Simulation summary

- ordered PbS0.25Se0.25Te0.5 in R3m: DFT-r2SCAN formation energy from the elements -0.58 eV/atom
- Cl6Fr2KTl3 in Amm2: PET-MAD-S 1.6 (machine-learned potential) lowest q = 0 optical phonon frequency ν_opt (minus sign if imaginary) -42.54 cm-1
- Ba3Al2MoO9 in P-3m1: DFT-r2SCAN conduction-band effective mass 1.41 m₀
- CaCuTeF in P4/nmm: LAK hole effective mass (harmonic mean over directions) 0.576 m₀
- ordered Mg0.5Zn0.5In2O4 in F-43m, -2.25% [111] uniaxial strain: PET-OMAD-S (machine-learned potential) atomic volume 12.7 Å^3/atom
- ZnInAlS4 in I-4: DFT-PBEsol Debye temperature from elastic constants 301.7 K
- Pd3AuInSn in P3m1: DFT-HSE06 electronic density of states near the Fermi level (within about 0.2 eV) 0.309 states/eV per atom
- B2Fe in P63/mmc: r²SCAN+SOC electronic density of states near the Fermi level (within about 0.2 eV) 0.417 states/eV per atom
- Pd5Ta in Cmmm, biaxially strained by +1.6% in the (010) plane: GAM atomic volume 16.1 Å^3/atom
- AgFPbSe in P4/nmm, biaxially strained by -1.5% in the (001) plane: HISS calculated minimum direct energy gap 2.732 eV
- Pb2SSe2Sn in P-3m1, biaxially strained by -2% in the (10-10) plane: PET-MAD-S 1.6 (machine-learned potential) lowest q = 0 optical phonon frequency ν_opt (minus sign if imaginary) 28.89 cm-1
- H4Li2Mg in I4/mmm: SCAN0 calculated energy gap 4.36 eV